Simulation summary

Q: What does r²SCAN+rVV10 with HSE06 band edges give for a film of TiO2(112) [I4_1/amd] on Si(100)?
A: The conduction offset (film less substrate) is -0.901 eV.
In the lab, the interface of Si with TiO2 (amorphous) shows a conduction band offset of 0.1 eV (TiO2's edge is the higher, film).

Q: What does r²SCAN+rVV10 with HSE06 band edges give for Cmc21 Ag5SbS4(110) on Fd-3m C(111), fit 2?
A: The conduction offset (film less substrate) is -2.87 eV.

Task: estimate the r²SCAN+rVV10 with HSE06 band edges result for a film of PtAs2(110) on WSe2(0001).
Answer: conduction offset (film less substrate) -0.676 eV